[GGA-PBE] rutile TiO2 (P42/mnm, No. 136), biaxial ε_∥ = +0.75%, (001) plane: strain-induced change in total energy = 0.961 meV/atom, average in-plane stress (σ_xx + σ_yy)/2 (tensile > 0) = 2.442 GPa
[PET-OMat-S (machine-learned potential)] Zr3N2 (R-3c, No. 167), shear strain of +2.4% between the [0001] and [1-100] directions: strain-induced change in total energy = 2.477 meV/atom, shear stress σ_s = 2.261 GPa